r²SCAN+rVV10 run on Cs3AsCl6 [P21/c] finished: nearest-neighbour As–Cl distance = 2.50 Å, nearest-neighbour Cs–Cl distance = 3.28 Å
r2SCAN run on SnMnMg14 [Amm2] finished: shortest Mg–Mg distance = 3.08 Å, nearest-neighbour Mg–Mn distance = 3.08 Å, nearest-neighbour Mg–Sn distance = 3.11 Å
r2SCAN run on Ti2SrF10 [C2/c] finished: nearest-neighbour Ti–F distance = 1.82 Å, nearest-neighbour Sr–F distance = 2.52 Å
r2SCAN run on Pd3AuB [Pm-3m] finished: nearest-neighbour Pd–B distance = 2.08 Å, nearest-neighbour Pd–Au distance = 2.94 Å
r2SCAN run on Ce2CuIn8 [P4/mmm] finished: nearest-neighbour Cu–In distance = 2.79 Å, shortest In–In distance = 2.96 Å, nearest-neighbour Ce–In distance = 3.28 Å
r2SCAN run on Pd2Zn3Al2 [C2/m] finished: shortest Zn–Zn distance = 2.61 Å, nearest-neighbour Pd–Al distance = 2.64 Å
r2SCAN run on Pd2RuSc3Ge3 [Amm2] finished: nearest-neighbour Ru–Ge distance = 2.49 Å, nearest-neighbour Pd–Ge distance = 2.57 Å, nearest-neighbour Sc–Ge distance = 2.77 Å
r²SCAN+U run on Mn2Am3Sb3O14 [R-3m] finished: nearest-neighbour Sb–O distance = 1.95 Å, nearest-neighbour Mn–O distance = 2.04 Å, nearest-neighbour Am–O distance = 2.34 Å
r2SCAN run on Pd3RhBa2Ge4 [P-4m2] finished: nearest-neighbour Pd–Ge distance = 2.52 Å, nearest-neighbour Rh–Ge distance = 2.52 Å, nearest-neighbour Ba–Pd distance = 3.40 Å
r2SCAN run on IrRh3Y2Si4 [P-4m2] finished: nearest-neighbour Ir–Si distance = 2.39 Å, nearest-neighbour Rh–Si distance = 2.39 Å, nearest-neighbour Y–Si distance = 3.11 Å
r2SCAN run on Pd8AlGe2 [Immm] finished: nearest-neighbour Pd–Ge distance = 2.55 Å, nearest-neighbour Pd–Al distance = 2.57 Å
r2SCAN run on ReCdO4I [C2/m] finished: nearest-neighbour Re–O distance = 1.72 Å, nearest-neighbour Cd–O distance = 2.35 Å, nearest-neighbour Cd–I distance = 2.84 Å
r2SCAN run on ZnPt6Mg5 [Immm] finished: nearest-neighbour Pt–Zn distance = 2.66 Å, nearest-neighbour Mg–Pt distance = 2.68 Å
r²SCAN+rVV10 run on C8H8N2O4S2 [P-1] finished: nearest-neighbour H–N distance = 1.05 Å, nearest-neighbour C–H distance = 1.08 Å, nearest-neighbour C–N distance = 1.15 Å, shortest C–C distance = 1.39 Å, nearest-neighbour O–S distance = 1.43 Å
r2SCAN run on Ce4OS6 [P63mc] finished: nearest-neighbour Ce–O distance = 2.36 Å, nearest-neighbour Ce–S distance = 2.78 Å
r2SCAN run on Sn3Ga4AgBa2 [P-4m2] finished: nearest-neighbour Ga–Sn distance = 2.74 Å, nearest-neighbour Ag–Ga distance = 2.79 Å, nearest-neighbour Ba–Ag distance = 3.66 Å
r²SCAN+U+rVV10 run on MnTlK2Br6 [P-1] finished: nearest-neighbour Mn–Br distance = 2.55 Å, nearest-neighbour Tl–Br distance = 2.75 Å, nearest-neighbour K–Br distance = 3.14 Å
r2SCAN run on Zr6BAs2 [P-62m] finished: nearest-neighbour Zr–B distance = 2.53 Å, nearest-neighbour Zr–As distance = 2.84 Å
r2SCAN run on V2Mg2CuO8 [P21/c] finished: nearest-neighbour V–O distance = 1.66 Å, nearest-neighbour Cu–O distance = 1.92 Å, nearest-neighbour Mg–O distance = 2.03 Å
r2SCAN run on CoZr2 [Immm] finished: nearest-neighbour Zr–Co distance = 2.47 Å
r2SCAN run on Co6YAs4 [P-6m2] finished: nearest-neighbour Co–As distance = 2.31 Å, nearest-neighbour Y–As distance = 2.87 Å
r²SCAN+rVV10 run on In3K2CsCl6 [C2/m] finished: nearest-neighbour In–Cl distance = 2.75 Å, nearest-neighbour K–Cl distance = 2.98 Å, nearest-neighbour Cs–Cl distance = 3.33 Å
r2SCAN run on Pt7Ni5 [Cmmm] finished: nearest-neighbour Ni–Pt distance = 2.51 Å, shortest Ni–Ni distance = 2.64 Å
r2SCAN run on RhPd3Sb2 [Ibam] finished: nearest-neighbour Pd–Sb distance = 2.61 Å, nearest-neighbour Rh–Sb distance = 2.62 Å